DFT results

Formula & Symmetry & Method & Result \\
\hline
Li2EuGeO4 & I-42m & r²SCAN & electron density of states mass 0.42 m_e; effective density of conduction states at 300 K 6.8e+18 per cm³; distance to the next conduction band of its spin 1.29 eV; distance to the conduction bottom of the other spin 0.07 eV; hole density of states mass 41 m_e; effective density of valence states at 300 K 6.5e+21 per cm³ \\
C14H12CoN2O10 & P-1 & r2SCAN+rVV10 & electron density of states mass 1.7 m_e; effective density of conduction states at 300 K 5.8e+19 per cm³; distance to the next conduction band of its spin 0.02 eV; distance to the conduction bottom of the other spin 0.01 eV; hole density of states mass 19 m_e; effective density of valence states at 300 K 2e+21 per cm³ \\
Li7SbO6 & P1 & r²SCAN & electron density of states mass 0.68 m_e; effective density of conduction states at 300 K 1.4e+19 per cm³; distance to the next conduction band 3.42 eV; hole mass 8.2 m_e; hole density of states mass 17 m_e; effective density of valence states at 300 K 1.7e+21 per cm³ \\
Li6RuH8 & Fm-3m & r²SCAN & electron density of states mass 1.0 m_e; effective density of conduction states at 300 K 2.6e+19 per cm³; distance to the next conduction band 3.13 eV; hole mass 2.5 m_e; hole density of states mass 5.4 m_e; effective density of valence states at 300 K 3.1e+20 per cm³ \\